| Crystal | Space group | System | Method | Remark | Result |
|---|---|---|---|---|---|
| Ga atom at the [1-100]-axis symmetric tilt grain boundary on the (11-21) plane of hcp Ru | - | 1 solute atom per 0.84 nm² | GGA-PBEsol | only its sign in r2SCAN was checked against measurements | effect of solute on work of separation, per solute atom, Rice-Wang (positive = cohesion-enhancing, negative = embrittling), without solute rearrangement to other surface sites -1.49 eV |
| a shorted capacitor of polar (Pca21) ZrO2 (001) between Ti-ended TiN(111) electrodes | - | 8 cation planes thick, rock-salt TiN strained to fit the film, abrupt single-domain model, polarization counted from cubic fluorite, with 1 O added for each outermost cation at its top interface | r2SCAN+rVV10 | not checked against measurements; such voltages were far off in lab checks, mostly with the wrong sign | top-minus-bottom electron barrier asymmetry at D = 0, expressed as a voltage 0.52 V |
| dimerized Si(100)-(2×1) with one terminal Si-Cl bond per dimer atom | - | etch step (*Si)2(*SiCl)Si• + PF5(g) → (*Si)2(*SiCl)SiF + PF4(g) (the dangling bond taking F from PF5), 1.18 nm² surface cell | rev-vdW-DF2//r2SCAN+rVV10 | r2SCAN+rVV10 missed its lab check on barriers; semilocal DFT tends to lower or remove radicals' barriers | activation energy from the adsorbed state 0.62 eV; saddle-point energy relative to the separated-reactant asymptote 0.41 eV; ΔE‡_rev (adsorbed products → TS) 0.96 eV; overall activation energy (maximum energy rise from any state to any later state, desorption included) 0.62 eV |
| 5-layer stack of H-MoTe2 in AbA BcB CaC AbA CaC stacking | - | stacking sequence read from the bottom up, capital letters denote anions | r2SCAN+rVV10 | not checked against measurements | site-averaged electrostatic potential difference φ_5 − φ_4 (layers indexed bottom to top) 41.9 mV; transferred electron density Δn from layer 4 (lower) to layer 5 (upper) -1.44 ×10¹² cm⁻² |
| tetragonal P42/nmc Hf0.5Zr0.5O2 with Ce substituting 12.5% of the cations | - | +2% biaxial strain relative to the polar phase's (111) plane, lowest-energy orientation for this phase, one Hf14Zr14Ce4O64 SQS cell | GGA-PBEsol | the same calculation in r2SCAN+rVV10 missed its lab check; the tetragonal cell is distorted, and is tetragonal only on average | energy difference from the polar Pca2_1 film, E − E_film(Pca2_1) 5.4 meV per formula unit |
| Ge-doped InN (P63mc, 2.78% of In sites substituted, 8.9×10²⁰ cm⁻³) | - | periodically repeated neutral dopants, lattice constants fixed at the undoped r2SCAN values | r²SCAN | not checked against measurements | spin-orbit correction to the Fermi energy measured from the conduction band minimum of the undoped host with rigid bands at the same electron density -0.002 eV |
| one magnesium atom adsorbed on a 1T-phase HfS2 monolayer | - | - | r2SCAN+rVV10 | may depend on the cell and k-mesh | nearest-neighbour distance to S at the preferred adsorption site 2.35 Å; adatom z coordinate at its ground-state site, with the clean surface's topmost atom at z = 0 1.08 Å; atoms-in-molecules (AIM) charge at the lowest-energy site 1.68 e; absolute value of the Hirshfeld-projected spin moment on the adatom, most stable site 0.01 μ_B |
| amorphous indium gallium zinc oxide with an atomic ratio of In:Ga:Zn = 3:2:1 | - | O atom (bonded to 2 In and 1 Ga; 3.30 Å from the defect) at an O vacancy with one H 2.9 Å away (charge -1; as H on metal; the missing O was bonded to 1 In, 1 Ga and 2 Zn; the metals nearest to the vacant site are Ga at 1.7 Å, In at 1.9 Å, Zn at 2.2 Å, Zn at 2.3 Å and In at 3.6 Å) | HSE06 on r2SCAN geometries | such values missed their lab check; a learned potential made the glass; it may ionize in a larger cell; metals trap two of the electrons, and in HSE06 such forms are almost never as stable as charge +1 | NQCC C_Q for ¹⁷O 4.16 MHz |
| initially bare Au(111), after adsorbing 6.9 O per nm² | - | 0.87 nm² cell | r2SCAN+rVV10 | a rebuilt layer, which a real surface needn't reach | mean q_Bader(Au) before modification, lifted surface Au bonded to 4 added O atoms -0.03 e; mean q_Bader(Au) after modification, lifted surface Au bonded to 4 added O atoms 1.19 e; avg. d(Au–Au) of intact backbonds before modification (lifted surface Au bound to 4 added O) 2.899 Å; mean length after the modification step of the back bonds to gold that remain intact, at a lifted surface gold atom bonded to 4 of the added oxygen atoms 3.194 Å |
| near-interface C interstitial in Si4O5N2/Si(001) | - | 0.7 Å into the Si from interface 2, bonded to 1 H + 3 Si at charge +2, bonded to 3 Si at charge -2 | HSE | one site in one model; includes a wider rearrangement of the stack; its rebonding leaves an atom further out short of a bond; the defect moves or rebonds away from this site; this method missed its lab check | Hubbard U of the defect level, U_eff, with q = 0 as the middle charge state 0.98 eV |
| monoclinic gallium oxide | - | interstitial iron, 1 × 10^20 defects per cm^3, each with charge +3 and 5 unpaired electrons, no scattering by free carriers, mean over crystal directions | r2SCAN + T-matrix and Boltzmann transport | this method missed its lab check on dopants that give free carriers; the defect's scattering is probably a little low; leaves out scattering by the defect's spin or reorientation | phonon thermal conductivity at 300 K with mean free paths limited to 20 nm by boundary scattering 4.41 W/mK; phonon thermal conductivity at 300 K with mean free paths limited to 100 nm by boundary scattering 6.37 W/mK; phonon thermal conductivity at 300 K with mean free paths limited to 1000 nm by boundary scattering 9.42 W/mK |
| atomic Cl adsorbed on Si-terminated CoSi2(111) precovered with 4.0 (Cp) per nm² | - | surface cell area 1.49 nm² | r2SCAN+rVV10//rev-vdW-DF2 | the same calculation in rev-vdW-DF2 missed its lab check on clean surfaces; the surface itself rearranges; the layer rearranges into a lower form than its reference; the clean surface's cell may differ in width | adsorption energy difference from the bare surface (positive if weaker) -0.10 eV |
| cubic Y2O3 | Ia-3 | Ge on Y's site next to a vacancy of O, in its lowest form at each charge | r²SCAN | its two charges lie on unlike sites or axes; not checked against measurements | ε(+1/+3) − E_v 1.91 eV; pressure coefficient of ε(+3/+1) − E_V 3 meV/GPa; pressure coefficient of the depth of the (+3/+1) charge transition level below the conduction band edge 25 meV/GPa |
| the aqueous cleavage of the W-N bond of WO2(OH)-NHWO2OH (a cluster model of the oxidised surface of a nitride of W) by acid hydrolysis with H3O⁺ | - | 3 further explicit waters, etchant at 1 mol/L, hydrolysis | LC-ωPBE-D3(BJ)/SMD//B3LYP-D4 | this method missed its lab check; the metal has fewer neighbors than in many solids, so may react far more easily than its film; the metal may hold too few waters; ωB97M-V's barriers on metals are below measured ones; forms with a further bridge, which can be much lower, were left out | Gibbs free energy barrier at 25 °C (largest rise from the reactants or any preceding minimum) 45.2 kJ mol⁻¹; log10 of the reaction rate per bond in 1/s from the Eyring equation at 25 °C with 1 M etchant 4.9 |
| W(CO)6 adsorbed on GaN(0001), with OH on three in four of the top Ga atoms and H2O on the rest | - | coverage 0.95 per nm², intact | r2SCAN+rVV10 | the slab has an unscreened polarization field; the surface is metastable, as it has a lower form | deformation energy of the surface 0.01 eV; molecular deformation energy on adsorption 0.01 eV; interaction energy between the deformed adsorbate and the deformed surface -0.45 eV; change in nonlocal dispersion energy on adsorption -0.33 eV |
| Ti2AlC | P6_3/mmc, hexagonal | vacancy-mediated niobium diffusion, on the Al sublattice, in a pair with one Al vacancy | optB86b-vdW on r2SCAN geometries | the same calculation in r2SCAN missed its lab check; an upper bound | E_a for diffusion at constant c_v 0.55 eV |
| amorphous InGaO_x (In/Ga = 2/1) | - | In atom (with a share of the trapped electrons; neighbours O at 2.12, 2.21, 2.26, 2.31 and 2.48 Å; nearest metal Ga at 2.77 Å; 2.0 Å from the defect) at an O vacancy (charge 0; the missing O was bonded to 2 In and 1 Ga; nearest metals Ga at 1.6 Å, In at 2.0 Å, In at 2.6 Å, In at 3.1 Å and In at 3.4 Å) | r²SCAN | a learned potential made the glass | Δn_s in the atomic sphere relative to the same atom without the defect 0.09 |
| rutile SnO2 | P42/mnm | In on Sn's site next to In on Sn's site, in its lowest form at each charge | HSEsol | the pair may not be bound; not checked against measurements | relaxation volume (charge state -2, electron reservoir at the VBM) 9.6 Å3; relaxation volume (charge state -2, electron reservoir at the CBM) -7.5 Å3; ∂E^f/∂ε_biax, (001) plane, tensile ε > 0, q = -2, E_F = VBM -151 meV/%; dE^f/dε under [100] uniaxial tension, charge state -2, E_F = E_V -30 meV/% |
| hydroxylated α-Al2O3 (0001) facet with bridge-bonded OH at a surface concentration of 15.3/nm² | - | surface O atom (bonded to H and 2 Al, and to Al of the adsorbate; donating 2 H bonds to O; level with the adsorbate-free surface's top heavy atom) beside the adsorbed product of the step O-AlMe(OiPr)* + H2O2 → O-Al(OMe)(OiPr)* + H2O (earlier: AlMe2(OiPr) monomer binds at O-H and loses Me as CH4), adsorbed at an areal density of 0.73/nm² | r2SCAN on r2SCAN+rVV10 geometries | the product may have lower forms | Bader charge on O in the ground state -1.54 e; net Bader charge of the core-ionized oxygen atom, core-hole charge included -1.10 e |
| cleavage of H2O* into OH* and H* on the (111) face of rhodium predosed with 2.5 Me-amd per square nanometre | - | 1.57 nm² cell, Me-amd: N,N'-dimethylacetamidinate | harmonic transition-state theory on RPBE//rev-vdW-DF2 | - | log10(k_f/s⁻¹) at 200 °C -0.9; log10(k_f/s⁻¹) at 300 °C 1.1; log10(k_f/s⁻¹) at 400 °C 2.6; log10 of the site-normalized backward rate constant in s⁻¹ at unit coverages, 300 °C 5.5 |
| gaseous Ir(NH2)2 | - | name: diamidoiridium | G0W0@ωB97X-D3(BJ)//ωB97X-D3(BJ) | not checked against measurements | binding energy of the occupied level numbered 1 from the HOMO, degenerate sets counted once 8.0 eV; binding energy of the occupied level numbered 2 from the HOMO, degenerate sets counted once 8.4 eV; binding energy of the occupied level numbered 3 from the HOMO, degenerate sets counted once 8.6 eV; binding energy of the occupied level numbered 4 from the HOMO, degenerate sets counted once 9.1 eV; binding energy of the occupied level numbered 5 from the HOMO, degenerate sets counted once 9.6 eV; binding energy of the occupied level numbered 6 from the HOMO, degenerate sets counted once 9.9 eV |
| bixbyite In2O3 | Ia-3 | Ca on In's site, on the 24d site with 6 O neighbours at a mean 2.19 Å | DD-RSH-CAM | the host's gap may be too wide; this method missed its lab check | ε(-1/+1) − E_v 1.82 eV; E_c − ε(-1/+1) 1.85 eV |
| amorphous InZnO_x (In/Zn = 1/2) | - | O atom (bonded to 2 In and 1 Zn at 1.91 to 2.12 Å), defect-free quenched configuration #4 | r2SCAN with semicore states | such values missed their lab check; a learned potential made the glass | NQCC C_Q for ¹⁷O 5.56 MHz |
| 4H-silicon carbide | - | boron atom occupying a silicon lattice site paired with a vanadium atom occupying a silicon lattice site, 4H polytype, charge -1, spin 1/2, on the hexagonal site of Si and the quasi-cubic site of Si, about C1 symmetry, nucleus: V with 4 C at 1.95 to 2.02 Å, part of the defect and with the most spin | PBEsol on HSE06 geometries | not checked against measurements; the sign means little, as η is near 1 | quadrupole coupling constant e²qQ/h for ⁵¹V -5.04 MHz |